Computed values

t-Hf0.5Zr0.5O2 (P42/nmc) (Hf16Zr16O64 SQS supercell, one configuration, matched to the polar phase's (001) plane at -3% biaxial strain, own lowest-energy orientation) was studied in r2SCAN+rVV10 (remark: not checked against measurements), where its shortest cell edge in the pseudocubic setting equals 4.889 Å, its intermediate edge length of the pseudocubic cell equals 5.093 Å and its longest pseudocubic lattice parameter equals 5.235 Å.
the cleavage of the Si–O bond by H2SO4 in water for the Si(OSiH3)3-OH cluster model of SiO2 (1 M pre-complexed etchant, +3 explicit H2O, associative route) was studied in r2SCAN-D4/SMD//B3LYP-D4 (remark: this method missed its lab check), where its Gibbs energy change ΔG for forming the prereaction complex from the separated reactants at 25 °C equals 19.9 kJ/mol, its ΔG at 25 °C from the separated reactants to the first transition state (Si–O bond formation with hydrogen transfer) equals 77.5 kJ/mol, its ΔGIM relative to the sum of the isolated reactants (adduct intermediate, T = 25 °C) equals 67.2 kJ/mol, its ΔG(TS2, Si–O cleavage + H transfer) vs. separated reactants at 25 °C equals 69.0 kJ/mol and its Gibbs free energy of the product complex relative to the separated reactants at 25 °C equals 19.3 kJ/mol.
Within HSE06+rVV10 on r2SCAN+rVV10 geometries, Nb single atom on free-standing graphene with a V_C defect whose 3 nearest-neighbour atoms are substituted by N (remark: the same calculation in r2SCAN+rVV10 missed its lab check; the saddle is unconfirmed) is found to have an energy of the transition state for crossing the sheet, with the free atom as zero of -3.15 eV and a transition-state energy for passing through the sheet, relative to an adatom on the pristine sheet of -1.95 eV.
Within ωB97X-D3(BJ), gaseous OH⁺ (triplet, cation of: hydroxyl radical) is found to have a zero point energy (ZPE) of 0.192 eV and a harmonic vibrational wavenumber of 3092 cm⁻¹.
Within ωB97M-V//ωB97X-D3(BJ), AlCl3(C2H4) → AlCl2(C2H4) + Cl (gas phase) (remark: not checked against measurements) is found to have a bond dissociation energy at 0 K of 4.47 eV.
Within LAK on r2SCAN geometries, an O atom (bonded to 1 In and 2 Ga; 3.01 Å from the defect) at interstitial H (charge +1; as a hydroxyl; nearest metals Ga at 2.4 Å, Zn at 2.7 Å, Zn at 2.8 Å, Zn at 2.9 Å and Ga at 3.0 Å) in amorphous In-Ga-Zn oxide (In:Ga:Zn = 3:1:1) (remark: such values missed their lab check; a learned potential made the glass) is found to have a ¹⁷O C_Q of 5.39 MHz.
Within HSE06 on r2SCAN+rVV10 geometries, HfO2:Ba (3.12 cat%) in the monoclinic P21/c phase with compensating V_O on 1.56% of sites (Hf31BaO63 SQS supercell, one configuration, matched to the polar phase's (111) plane at -2% biaxial strain, own lowest-energy orientation) (remark: not checked against measurements; the monoclinic phase is strongly distorted) is found to have an energy relative to the polar o-phase (Pca2_1) film of -14.0 meV per formula unit.
Within HSE06, a substitutional fluorine impurity (F_O) in amorphous In-Ga-Zn-O of composition In:Ga:Zn = 3:1:2 (EF at CBM, vs. ½F2 and ½O2, original O-site coordination: 1 Ga (1.90 Å) + 2 In (2.04, 2.20 Å)) (remark: a learned potential made the glass; not checked against measurements; one site in one model) is found to have a formation energy in charge state +1 of -1.47 eV and a formation energy in charge state -1 of 0.36 eV.
an isolated pair of neutral Ca and Ir atoms (lowest electronic state found, classical scattering by the repulsive part of the potential, Ir striking Ca at rest, by laboratory energy) was studied in scalar-relativistic r2SCAN (remark: not checked against measurements), where its nuclear stopping cross-section εn at an incident energy of 580 eV equals 676 eV Å², its nuclear stopping cross-section εn at an incident energy of 1739 eV equals 1320 eV Å², its nuclear stopping cross-section εn at an incident energy of 5796 eV equals 2480 eV Å² and its nuclear stopping cross-section εn at an incident energy of 17388 eV equals 3930 eV Å².
Within ωB97M-V/SMD//B3LYP-D4, the intermediate in the aqueous cleavage of the Si-Si bond of Si(GeH3)2(OH)-SiH3 (a cluster model of SiGe) by HF (3 further explicit waters, etchant at 1 mol/L, associative path; at this point: adduct) is found to have a Si–Si(leaving group) Wiberg bond index of 0.93, an IAO partial charge of the central Si of 0.86 e, an IAO atomic charge on the departing Si atom of 0.34 e and a Wiberg bond order (WBO) of the new silicon–fluorine bond of 0.38.
Within r2SCAN, an O atom (bonded to 3 Ga; 2.87 Å from the defect) at interstitial H (charge -1; as a hydroxyl; nearest metals Ga at 2.4 Å, Zn at 2.6 Å, Ga at 2.6 Å, Ga at 2.6 Å and In at 2.9 Å) in amorphous In-Ga-Zn oxide (In:Ga:Zn = 2:1:1) (remark: not checked against measurements; a learned potential made the glass; the structure isn't a minimum in HSE06; metals trap two of the electrons, and in HSE06 such forms are almost never as stable as charge +1; includes a lasting rearrangement of the glass; without the cell's charged background, about 0.2 eV higher per unit of positive charge; with the core hole its sign may differ) is found to have an initial-state O 1s core-level shift (CLS) from the mean O binding energy in the defect-free film of -0.10 eV and an initial-state contribution to the O 1s binding energy shift, referenced to the same atom with no defect present of -0.53 eV.
Within PBE0-D3(BJ), gaseous MoHF3 is found to have a permanent dipole moment of 0.58 D, a HOMO level of -7.46 eV, a computed ε_LUMO − ε_HOMO of 4.96 eV, a ZPE correction to the electronic energy of 33.2 kJ/mol, a standard-state entropy at 298 K of 321 J/(mol K) and a strongest infrared absorption peak, harmonic wavenumber of 712 cm⁻¹.